Calculated properties

crystal & space group & system & method & remark & e²qQ/h (⁹¹Zr) [MHz] & asymmetry parameter of the electric-field-gradient (EFG) tensor & spin-up minus spin-down electron count in the atom's Voronoi cell [electrons] & N$_s$↑ − N$_s$↓ in the atom's PAW sphere [electrons] & site-projected net spin of p character (PAW sphere) [electrons] & d-projected spin magnetization within the atom's PAW sphere [electrons] \\
\hline
monoclinic ZrO$_2$ & P2$_1$/c & O$_\text{i}$ defect, charge -1, spin 1/2, about C1 symmetry, nucleus: Zr with 8 O at 2.07 to 2.36 Å, 2.21 Å from the atom with the most spin & HSE06 & this charge is never the stable one & 16.5 & 0.25 & -0.015 & -0.003 & -0.001 & -0.010 \\